GGA-PBEsol run on TaIrSi in #62, Mn replacing Ta, site fraction 1/8 finished: density of states within about 0.4 eV of the Fermi energy = 0.407 states/eV per atom, DOS spin polarization near EF = 9.77 %, M_tot per cell = 2.558 μB, largest single-site spin moment (m_max) = 2.966 μB
MACE-MPA-0 (machine-learned potential) run on Ge7S2Se4Te in #160, As replacing Te, site fraction 1/4 finished: energy of substitution = 0.4 eV
ωB97X run on SrPbHf2O6 in #44, neutral O vacancy (site 1 of 3), supercell of 30 atoms finished: calculated E_LUMO − E_HOMO = 5.554 eV
HSE06 hybrid DFT run on Y2Sc2GaN5 in #160, Pb replacing Sc (site 2 of 2), site fraction 1/6 finished: calculated widest band gap in the vicinity of the Fermi level = 0.837 eV, calculated E_LUMO − E_HOMO = 0.663 eV, M_tot per cell = 1 μB, largest single-site spin moment (m_max) = 0.208 μB
DFT-LDA run on β-Nb2C in P-31m finished: density of states within about 0.4 eV of the Fermi energy = 0.506 states/eV per atom
HSE06 hybrid DFT run on Cr3Ni in Pm-3n, Au substituting for Ni, 1 in 8 (remark: doubtful: the cells may differ in a second way, such as a distortion that only some of them made, so their differences needn't come from the stated change) finished: density of states within about 0.4 eV of the Fermi energy = 0.829 states/eV per atom
r2SCAN meta-GGA run on Ca2LaNi in #99 finished: density of states within about 0.2 eV of the Fermi energy = 0.891 states/eV per atom, average Fermi velocity = 2.771 10⁵ m/s
MS-B86bl run on Ba2Cu4GeSb3 in #21, Bi replacing Sb (4-fold site), site fraction 1/9 finished: density of states within about 0.4 eV of the Fermi energy = 0.348 states/eV per atom